Relaxed structures from a DFT study of Cr on Si's site at the C core of the 90° Shockley partial in SiC (F-43m)

They can include metastable forms and reference structures, such as a clean host or a free molecule. Learned potentials proposed many of the starting structures, and made any amorphous part.

The defect in the dipole's cell (C288CrSi287, charge +2, net moment 2 μB), relaxed in r2SCAN:
576
Lattice="15.0888 -15.1411 0.0158 16.9147 15.1411 -0.0209 0 0 12.3218" pbc="T T T"
C 8.445 -7.876 0.013
Si 15.609 -7.252 0.005
C 15.644 -5.362 0.005
C 20.925 -5.386 0.007
Si 22.697 -4.793 0.021
Si 6.601 -4.704 0.01
Si 17.432 -4.734 0.004
C 22.747 -2.913 0.021
C 27.837 -2.907 0.012
C 6.527 -2.806 0.005
C 12.188 -2.821 0.003
C 17.536 -2.845 0.001
Si 2.877 -2.202 0.008
Si 14.031 -2.2 0.004
C 2.631 -0.31 0.022
C 14.282 -0.314 0.006
Si 6.043 0.373 0.026
C 16.276 2.212 -0.001
C 27.274 2.172 -0.001
Si 18.085 2.843 -0.004
Si 12.827 2.904 -0.001
C 18.154 4.733 0
C 23.552 4.695 0.015
C 12.864 4.764 0.005
Si 25.356 5.339 -0.002
Si 14.631 5.381 0.002
Si 19.953 5.351 0.003
C 9.34 7.242 -0.001
C 14.635 7.257 0.006
C 19.968 7.252 0
Si 11.104 7.856 0.02
Si 16.402 7.889 -0.001
Si 21.756 7.884 0.004
C 11.079 9.717 0.047
C 16.364 9.777 -0.004
C 21.732 9.789 -0.005
Si 12.823 10.361 0.007
Si 18.128 10.407 -0.008
C 18.033 12.3 -0.016
Si 14.465 12.911 -0.016
Si 10.934 0.506 0.111
Si 23.554 2.769 0.05
Si 24.508 -2.339 0.161
C 25.074 -0.529 0.547
Si 8.786 0.517 1.197
C 26.553 -0.484 1.325
C 13.056 -12.931 1.543
Si 14.815 -12.291 1.548
C 14.741 -10.404 1.547
C 20.032 -10.368 1.532
Si 11.141 -9.79 1.549
Si 16.505 -9.768 1.547
C 11.136 -7.876 1.546
C 16.491 -7.884 1.545
C 21.776 -7.884 1.54
Si 18.26 -7.251 1.545
Si 12.933 -7.25 1.547
C 18.29 -5.372 1.544
C 7.55 -5.299 1.546
C 12.967 -5.348 1.547
Si 20.064 -4.758 1.547
Si 9.366 -4.67 1.511
Si 14.773 -4.73 1.546
C 20.145 -2.879 1.541
C 14.876 -2.836 1.548
C 9.404 -2.733 1.458
Si 11.325 -2.163 1.528
Si 16.697 -2.205 1.54
C 22.186 -0.419 1.497
C 16.934 -0.319 1.527
Si 18.771 0.309 1.501
Si 30.171 0.317 1.51
C 3.262 2.229 1.533
C 13.642 2.224 1.54
C 18.965 2.198 1.528
C 8.447 2.319 1.472
Si 20.806 2.798 1.531
Si 26.291 2.769 1.541
Si 4.979 2.911 1.514
Si 15.429 2.855 1.54
Si 10.203 2.953 1.531
C 15.494 4.739 1.542
C 20.851 4.705 1.54
C 26.262 4.695 1.533
C 10.218 4.794 1.54
Si 6.696 5.406 1.511
Si 11.991 5.386 1.545
Si 17.278 5.369 1.54
C 17.291 7.26 1.54
C 22.669 7.252 1.546
Si 13.748 7.876 1.547
Si 19.072 7.888 1.539
C 13.712 9.753 1.548
C 19.042 9.786 1.534
Si 15.462 10.397 1.536
Si 20.82 10.424 1.534
C 15.37 12.284 1.523
Si 17.109 12.929 1.522
C 16.895 14.822 1.515
Si 23.546 -7.292 1.552
Si 7.545 -7.235 1.556
C 23.539 -5.448 1.561
Si 25.287 -4.838 1.626
C 3.826 -2.816 1.554
Si 21.923 -2.285 1.557
Si 26.95 -2.327 1.561
Si 5.608 -2.158 1.566
C 5.335 -0.265 1.608
C 11.717 -0.295 1.586
Si 3.469 0.348 1.56
Si 13.494 0.341 1.554
C 24.439 2.194 1.616
Si 22.658 5.327 1.559
C 11.988 7.244 1.556
C 25.25 -2.992 1.714
Cr 24.051 0.254 1.933
C 9.086 -0.279 2.929
Si 8.59 -2.121 3.033
C 29.275 -0.333 3.009
Si 21.372 0.252 3.018
Si 27.395 0.277 2.971
Si 7.58 2.958 3.022
C 7.58 4.801 3.047
C 15.717 -12.926 3.087
Si 17.462 -12.28 3.09
C 12.055 -10.417 3.087
C 17.396 -10.402 3.086
Si 13.836 -9.779 3.086
Si 19.147 -9.757 3.082
C 8.444 -7.881 3.094
C 13.825 -7.884 3.086
C 19.131 -7.89 3.084
Si 15.608 -7.255 3.085
Si 20.893 -7.275 3.083
Si 10.238 -7.232 3.083
C 15.644 -5.365 3.085
C 20.9 -5.423 3.087
C 10.256 -5.301 3.073
Si 22.665 -4.852 3.096
Si 6.652 -4.65 3.092
Si 12.081 -4.707 3.086
Si 17.431 -4.736 3.084
C 22.662 -3.032 3.097
C 27.844 -2.9 3.101
C 12.158 -2.803 3.094
C 17.531 -2.849 3.081
C 6.647 -2.674 3.09
Si 2.868 -2.204 3.087
Si 14.021 -2.195 3.089
Si 19.325 -2.226 3.077
C 2.633 -0.309 3.086
C 14.28 -0.309 3.104
C 19.552 -0.339 3.057
Si 0.82 0.327 3.07
Si 16.105 0.326 3.08
Si 10.867 0.361 3.101
C 21.673 2.148 3.09
C 11.014 2.241 3.064
C 16.283 2.212 3.077
C 27.248 2.172 3.058
C 5.828 2.344 3.066
Si 18.092 2.841 3.071
Si 29.037 2.825 3.058
Si 12.794 2.863 3.078
C 12.846 4.738 3.084
C 18.16 4.734 3.077
C 23.553 4.684 3.121
Si 25.358 5.332 3.082
Si 9.344 5.405 3.076
Si 14.621 5.367 3.082
Si 19.96 5.354 3.079
C 14.629 7.247 3.085
C 9.338 7.252 3.084
C 19.978 7.262 3.078
Si 11.107 7.85 3.102
Si 16.397 7.883 3.08
Si 21.772 7.899 3.082
C 11.089 9.7 3.128
C 16.36 9.772 3.076
C 21.763 9.827 3.074
Si 12.825 10.36 3.094
Si 18.124 10.404 3.072
C 18.028 12.296 3.063
Si 14.462 12.918 3.055
Si 5.99 0.505 3.186
Si 23.546 2.753 3.169
Si 24.337 -2.354 3.275
C 23.787 -0.562 3.846
Si 8.128 0.522 4.284
C 22.276 -0.514 4.445
C 26.726 -0.382 4.548
C 13.041 -12.936 4.62
Si 14.808 -12.297 4.626
C 14.736 -10.408 4.628
C 20.032 -10.366 4.63
Si 11.15 -9.781 4.628
Si 16.502 -9.771 4.627
C 11.14 -7.872 4.622
C 16.488 -7.888 4.626
C 21.778 -7.882 4.624
Si 18.257 -7.255 4.624
Si 23.547 -7.283 4.64
Si 7.544 -7.238 4.635
Si 12.935 -7.249 4.624
C 12.969 -5.35 4.622
C 18.283 -5.379 4.625
C 23.544 -5.433 4.647
C 7.549 -5.303 4.632
Si 20.056 -4.771 4.625
Si 9.363 -4.673 4.625
Si 14.774 -4.731 4.624
C 20.124 -2.901 4.625
C 3.813 -2.829 4.622
C 14.878 -2.84 4.624
C 9.4 -2.736 4.626
Si 21.892 -2.341 4.621
Si 26.956 -2.274 4.633
Si 5.584 -2.163 4.626
Si 16.695 -2.207 4.621
C 16.928 -0.32 4.619
Si 3.422 0.346 4.637
Si 13.446 0.345 4.644
Si 18.744 0.313 4.6
Si 30.15 0.312 4.569
C 3.258 2.231 4.618
C 13.633 2.223 4.621
C 18.95 2.202 4.614
C 8.438 2.321 4.559
Si 20.783 2.812 4.616
Si 26.34 2.807 4.633
Si 4.979 2.915 4.622
Si 10.197 2.914 4.598
Si 15.427 2.851 4.617
C 15.493 4.736 4.62
C 20.842 4.715 4.623
C 26.281 4.711 4.618
C 10.215 4.77 4.611
Si 22.649 5.336 4.643
Si 6.698 5.406 4.598
Si 11.986 5.377 4.626
Si 17.278 5.366 4.618
C 11.987 7.237 4.638
C 17.29 7.256 4.619
C 22.665 7.257 4.627
Si 13.748 7.87 4.626
Si 19.071 7.883 4.618
C 13.715 9.744 4.627
C 19.039 9.781 4.612
Si 15.462 10.397 4.614
Si 20.816 10.416 4.612
C 15.369 12.288 4.6
Si 17.109 12.93 4.6
C 16.892 14.824 4.581
Si 25.301 -4.829 4.684
C 25.28 -2.981 4.739
Si 11.294 -2.163 4.651
C 5.2 -0.288 4.675
C 11.573 -0.274 4.69
C 24.559 2.137 4.734
Si 24.981 0.25 4.977
C 7.825 -0.289 5.999
Si 8.323 -2.156 6.106
C 19.618 -0.341 6.108
C 29.362 -0.339 6.124
Si 21.495 0.249 6.06
Si 27.565 0.263 6.082
C 21.687 2.151 6.137
C 5.874 2.257 6.147
Si 7.584 2.944 6.11
C 7.579 4.79 6.132
C 18.033 12.3 6.144
Si 14.47 12.908 6.143
C 15.713 -12.926 6.167
Si 17.457 -12.279 6.171
C 12.055 -10.414 6.169
C 17.396 -10.397 6.167
Si 13.836 -9.777 6.169
Si 19.147 -9.74 6.163
C 8.443 -7.883 6.175
C 13.823 -7.882 6.167
C 19.138 -7.871 6.164
Si 15.607 -7.254 6.167
Si 20.906 -7.253 6.164
Si 10.24 -7.245 6.164
C 15.642 -5.364 6.166
C 20.927 -5.384 6.169
C 10.27 -5.329 6.153
Si 22.701 -4.788 6.185
Si 6.601 -4.705 6.171
Si 12.089 -4.72 6.163
Si 17.43 -4.735 6.165
C 22.753 -2.905 6.188
C 27.845 -2.915 6.169
C 6.527 -2.806 6.166
C 12.187 -2.823 6.164
C 17.531 -2.846 6.163
Si 2.877 -2.202 6.169
Si 14.03 -2.202 6.164
Si 19.33 -2.224 6.156
C 2.631 -0.31 6.183
C 14.281 -0.315 6.166
Si 0.81 0.326 6.157
Si 16.093 0.325 6.153
Si 6.043 0.373 6.188
C 16.276 2.211 6.158
C 27.269 2.157 6.162
C 11.062 2.342 6.155
Si 18.084 2.842 6.153
Si 23.541 2.752 6.22
Si 29.044 2.831 6.152
Si 12.827 2.904 6.16
C 18.154 4.733 6.16
C 23.549 4.68 6.184
C 12.864 4.764 6.166
Si 25.351 5.328 6.161
Si 9.345 5.392 6.15
Si 14.631 5.381 6.163
Si 19.953 5.351 6.162
C 9.341 7.24 6.16
C 14.635 7.256 6.166
C 19.967 7.251 6.16
Si 11.105 7.854 6.181
Si 16.401 7.888 6.16
Si 21.756 7.882 6.164
C 11.082 9.713 6.208
C 16.363 9.776 6.156
C 21.732 9.788 6.155
Si 12.827 10.356 6.167
Si 18.128 10.407 6.152
Si 24.523 -2.322 6.328
Si 10.934 0.506 6.271
C 25.067 -0.5 6.784
Si 8.785 0.516 7.359
C 26.595 -0.493 7.483
C 9.404 -2.734 7.619
C 8.447 2.318 7.633
C 13.056 -12.934 7.704
Si 14.815 -12.292 7.709
C 14.74 -10.405 7.708
C 20.032 -10.368 7.693
Si 11.131 -9.805 7.71
Si 16.505 -9.768 7.707
C 11.13 -7.886 7.707
C 16.491 -7.884 7.706
C 21.777 -7.883 7.701
Si 12.929 -7.255 7.708
Si 23.547 -7.292 7.712
Si 7.544 -7.238 7.717
Si 18.261 -7.25 7.705
C 12.964 -5.352 7.709
C 18.291 -5.37 7.705
C 23.543 -5.448 7.721
C 7.549 -5.3 7.707
Si 20.066 -4.754 7.707
Si 9.365 -4.672 7.672
Si 14.771 -4.732 7.707
C 20.145 -2.871 7.702
C 3.826 -2.816 7.714
C 14.873 -2.837 7.709
Si 21.922 -2.276 7.716
Si 26.965 -2.33 7.717
Si 5.608 -2.158 7.727
Si 11.325 -2.164 7.689
Si 16.693 -2.206 7.702
C 22.165 -0.386 7.655
C 11.717 -0.295 7.747
C 16.927 -0.319 7.689
Si 3.468 0.348 7.721
Si 13.494 0.341 7.715
Si 18.756 0.31 7.662
Si 30.175 0.315 7.669
C 3.262 2.229 7.694
C 13.642 2.223 7.701
C 18.958 2.198 7.689
Si 26.268 2.727 7.708
Si 20.795 2.802 7.693
Si 4.979 2.911 7.676
Si 15.429 2.855 7.7
Si 10.203 2.953 7.692
C 15.494 4.738 7.703
C 20.846 4.707 7.701
C 26.244 4.666 7.696
C 10.219 4.794 7.701
Si 22.654 5.326 7.723
Si 6.696 5.407 7.672
Si 11.991 5.385 7.706
Si 17.277 5.369 7.7
C 11.989 7.243 7.718
C 17.29 7.26 7.701
C 22.667 7.251 7.706
Si 13.749 7.876 7.708
Si 19.072 7.888 7.699
C 13.714 9.751 7.71
C 19.041 9.786 7.695
Si 15.463 10.396 7.697
Si 20.82 10.424 7.694
C 15.372 12.283 7.684
Si 17.111 12.928 7.683
C 16.898 14.821 7.675
Si 25.292 -4.838 7.785
C 5.334 -0.265 7.769
C 24.382 2.107 7.811
C 25.263 -2.996 7.873
Si 23.913 0.231 8.028
C 9.087 -0.279 9.09
Si 27.406 0.269 9.12
C 15.718 -12.926 9.248
C 12.053 -10.42 9.247
C 17.396 -10.401 9.247
Si 13.834 -9.78 9.247
Si 19.148 -9.756 9.242
C 13.824 -7.885 9.246
C 19.132 -7.889 9.244
Si 15.607 -7.255 9.246
Si 20.895 -7.272 9.243
Si 10.236 -7.235 9.244
C 15.644 -5.365 9.246
C 20.902 -5.418 9.247
C 10.255 -5.303 9.233
Si 12.08 -4.708 9.247
Si 17.431 -4.736 9.245
C 22.673 -3.023 9.25
C 17.531 -2.848 9.242
Si 2.868 -2.204 9.248
Si 19.324 -2.225 9.24
Si 8.59 -2.121 9.193
C 2.632 -0.309 9.248
C 19.542 -0.337 9.219
C 29.284 -0.335 9.171
Si 0.819 0.326 9.232
Si 16.103 0.327 9.244
Si 21.339 0.266 9.185
C 11.015 2.241 9.226
C 16.281 2.212 9.239
C 27.248 2.167 9.22
C 5.828 2.344 9.227
Si 18.09 2.841 9.235
Si 29.035 2.822 9.218
Si 12.794 2.863 9.239
Si 7.58 2.958 9.183
C 12.846 4.738 9.245
C 18.159 4.735 9.238
C 7.58 4.801 9.208
Si 25.352 5.327 9.243
Si 9.344 5.405 9.236
Si 14.621 5.367 9.243
Si 19.958 5.355 9.242
C 14.629 7.247 9.247
C 9.339 7.251 9.244
C 19.977 7.263 9.239
Si 16.397 7.883 9.241
Si 21.771 7.901 9.242
C 16.36 9.772 9.238
C 21.762 9.829 9.234
Si 18.124 10.404 9.234
C 18.028 12.296 9.225
Si 14.465 12.917 9.217
Si 17.462 -12.28 9.251
C 8.442 -7.884 9.254
Si 22.669 -4.848 9.253
Si 6.651 -4.65 9.252
C 27.848 -2.901 9.265
C 12.158 -2.804 9.255
C 6.647 -2.673 9.251
Si 14.02 -2.196 9.251
C 14.279 -0.309 9.266
Si 10.867 0.361 9.263
Si 5.99 0.505 9.347
C 21.658 2.155 9.256
Si 23.532 2.761 9.337
C 23.546 4.684 9.283
Si 11.109 7.849 9.263
C 11.091 9.698 9.289
Si 12.826 10.36 9.256
Si 24.354 -2.352 9.422
C 23.84 -0.518 9.88
Si 8.127 0.522 10.444
C 22.308 -0.507 10.567
C 26.736 -0.373 10.706
Si 30.147 0.313 10.732
C 8.438 2.321 10.72
C 16.89 14.824 10.745
C 13.042 -12.936 10.78
Si 14.809 -12.296 10.786
C 14.737 -10.408 10.788
C 20.032 -10.365 10.791
Si 11.152 -9.778 10.788
Si 16.503 -9.771 10.787
C 11.141 -7.87 10.783
C 16.489 -7.887 10.787
C 21.778 -7.881 10.784
Si 18.258 -7.254 10.784
Si 23.547 -7.283 10.799
Si 7.543 -7.236 10.795
Si 12.936 -7.248 10.785
C 18.286 -5.377 10.786
C 23.544 -5.433 10.805
C 7.549 -5.302 10.792
C 12.97 -5.349 10.783
Si 20.06 -4.768 10.785
Si 25.299 -4.828 10.842
Si 9.364 -4.672 10.786
Si 14.775 -4.73 10.785
C 20.133 -2.895 10.782
C 3.813 -2.829 10.783
C 14.879 -2.839 10.785
C 9.4 -2.735 10.787
Si 21.904 -2.333 10.772
Si 26.954 -2.269 10.793
Si 5.584 -2.162 10.787
Si 11.294 -2.163 10.812
Si 16.697 -2.206 10.783
C 5.199 -0.287 10.836
C 16.93 -0.319 10.783
Si 3.422 0.346 10.798
Si 13.445 0.346 10.806
Si 18.746 0.315 10.768
C 3.258 2.231 10.779
C 13.633 2.224 10.782
C 18.949 2.204 10.779
Si 20.781 2.815 10.783
Si 26.343 2.814 10.789
Si 4.979 2.915 10.783
Si 10.197 2.915 10.759
Si 15.427 2.851 10.779
C 15.493 4.736 10.782
C 20.841 4.718 10.786
C 26.282 4.716 10.778
C 10.215 4.77 10.772
Si 22.647 5.344 10.802
Si 6.698 5.406 10.758
Si 11.986 5.377 10.787
Si 17.277 5.366 10.78
C 11.987 7.238 10.8
C 17.29 7.257 10.78
C 22.664 7.262 10.786
Si 13.748 7.872 10.789
Si 19.071 7.884 10.779
C 13.715 9.746 10.791
C 19.039 9.781 10.773
Si 15.461 10.398 10.777
Si 20.816 10.416 10.773
C 15.368 12.289 10.765
Si 17.109 12.93 10.763
C 25.274 -2.978 10.894
C 11.573 -0.273 10.852
C 24.562 2.148 10.885
Si 24.98 0.27 11.08
C 7.826 -0.289 12.16
Si 21.543 0.249 12.224
Si 27.554 0.279 12.246
C 15.712 -12.926 12.328
Si 17.457 -12.279 12.332
C 12.059 -10.408 12.329
C 17.396 -10.397 12.328
Si 13.839 -9.774 12.329
Si 19.146 -9.74 12.324
C 13.825 -7.879 12.327
C 19.137 -7.872 12.325
Si 20.905 -7.255 12.324
Si 10.243 -7.24 12.324
C 10.271 -5.325 12.314
Si 12.09 -4.718 12.324
Si 8.323 -2.155 12.266
Si 19.338 -2.223 12.317
C 19.638 -0.341 12.267
C 29.351 -0.335 12.291
Si 0.809 0.326 12.319
Si 16.095 0.326 12.316
C 21.702 2.153 12.298
C 5.874 2.257 12.308
C 11.062 2.342 12.316
Si 29.049 2.838 12.311
Si 7.584 2.944 12.27
C 7.579 4.791 12.293
Si 9.345 5.393 12.311
